Simulation summary

Compound & Symmetry & Case & Theory & Remark & Result \\
\hline
Zr$_6$O$_3$N & R32 & R32 ordered phase, 50% dissimilar pairs & SevenNet-l3i5 (machine-learned potential) & - & formation energy -1.90 eV/atom \\
Nb5MoCu4 & P4/mmm & - & SevenNet-l3i5 (machine-learned potential) & - & lowest optical phonon at the zone centre (negative if imaginary) 51.06 cm⁻¹ \\
ordered Mg$_{0.25}$Hg$_{0.75}$S$_{0.625}$Se$_{0.375}$ & P3m1 & under biaxial strain of +2.4% in the (11$\bar{2}$0) plane & MACE-MPA-0+D3(BJ) (machine-learned potential) & - & energy relative to the unstrained cell 6.269 meV/atom; mean in-plane stress, positive in tension 1.644 GPa \\
Ru$_2$LaLiO$_6$ & P4/mmm & - & SevenNet-l3i5 (machine-learned potential) & without LO-TO splitting & highest zone-center phonon 656 cm-1 \\
Nb2VW3 & P4/mmm & - & DFT-PBEsol & - & density of states within about 0.2 eV of the Fermi level 0.690 states/eV per atom; shear modulus (Hill average) 76.62 GPa; Young's modulus (Hill average) 208.8 GPa; elastic constant C11 397.1 GPa; elastic constant C12 180.4 GPa; elastic constant C13 179.5 GPa \\
AlCr$_2$YO$_6$ & R3 & R3 ordered phase, 12% dissimilar pairs & DFT-r2SCAN & not the ground state & volume 10.3 Å³/atom \\
VSc$_3$O$_6$ & R3 & - & DFT-PBEsol & - & reflectance at 589 nm 17.43 %; refractive index at 589 nm 2.294; refractive index at 193 nm 2.256 \\
SnIn$_7$Au$_4$Rh$_2$ & Pm & - & DFT-PBEsol & - & volume 21.7 Å³/atom \\
Ca2AuO2Cl & R-3m & +1% biaxial strain in the (0001) plane & MS0 & - & calculated smallest direct gap 3.095 eV \\
SrSbS4 & P-1 & - & DFT-HSE06 & - & calculated band gap 1.55 eV \\
ordered W$_{0.5}$Mo$_{0.5}$Se$_{0.75}$Te$_{1.25}$ & Cm & at 8 GPa & DFT-HSE06 & - & calculated smallest direct gap 1.328 eV \\
Ni$_2$UGe$_2$ & I4/mmm & - & DFT-PBEsol & not the ground state; doubtful & magnetic moment 0.35 μB/atom \\